First-principles data

## tetragonal Zr-Al-Ni compound ZrAlNi6 (P4/mmm, tetragonal)
r2SCAN+rVV10 results
density of electronic states g(E) within roughly 0.2 eV on either side of the Fermi level: 0.783 states/eV per atom

## monoclinic Ni-Cu compound NiCu9 (Cm, monoclinic)
r2SCAN results
density of electronic states g(E) within roughly 0.2 eV on either side of the Fermi level: 0.367 states/eV per atom

## tetragonal niobium germanide (NbGe2) (I4/mmm, tetragonal), biaxially strained by -0.75% in the (001) plane
HISS results
density of electronic states g(E) within roughly 0.2 eV on either side of the Fermi level: 0.230 states/eV per atom
Fermi-surface average of vF: 9.066 10⁵ m/s
E_strained − E_unstrained: 2.325 meV atom⁻¹
half-trace of the in-plane stress tensor (compression negative): -2.912 GPa

## cubic U-V compound UV2 (Fd-3m, cubic), uniaxial [001] strain of +4.5%
HISS results
density of electronic states g(E) within roughly 0.2 eV on either side of the Fermi level: 1.218 states/eV per atom
E_strained − E_unstrained: 17.13 meV atom⁻¹
σ (uniaxial, tension positive): 7.412 GPa

## tetragonal Al-Ir-Li compound AlIrLi2 (I4/mmm, tetragonal)
PBEsol results
remark: doubtful
density of electronic states g(E) within roughly 0.2 eV on either side of the Fermi level: 0.442 states/eV per atom
Fermi-surface average of vF: 6.085 10⁵ m/s

## rhombohedral ordered Mo1.5W1.5Si (R32, rhombohedral)
HSEsol+SOC results
density of electronic states g(E) within roughly 0.2 eV on either side of the Fermi level: 0.322 states/eV per atom

## orthorhombic ordered Cd0.4Hg0.6S0.4Te0.6 (Imm2, orthorhombic)
HSE06 results
density of electronic states g(E) within roughly 0.2 eV on either side of the Fermi level: 0.245 states/eV per atom

## trigonal Au-Ag-Sn-Bi compound AuAg2SnBi (P3m1, trigonal), constrained to the AuIn2SnBi lattice
HSE06 results
density of electronic states g(E) within roughly 0.2 eV on either side of the Fermi level: 0.319 states/eV per atom